RuSi (Pm-3m, No. 221), Ti in solid solution, rich limits set by the pure elements or spontaneous vacancies, ignoring other compounds
functional: optB86b-vdW on r²SCAN geometries
remark: the same calculation in r2SCAN missed its lab check; this route is in doubt
equilibrium activation energy of diffusion by Ru vacancies, from its most stable site (Ru-rich): 6.66 eV
equilibrium activation energy of diffusion by Ru vacancies, from its most stable site (Si-rich): 4.86 eV

RuTi (Pm-3m), dissolved Sb, rich limits set by the pure elements or spontaneous vacancies, ignoring other compounds
functional: DFT-r2SCAN
remark: this method missed its lab check; this route is in doubt
equilibrium activation energy of diffusion by Ru vacancies, from its most stable site (Ru-rich): 9.84 eV
equilibrium activation energy of diffusion by Ru vacancies, from its most stable site (Ti-rich): 5.19 eV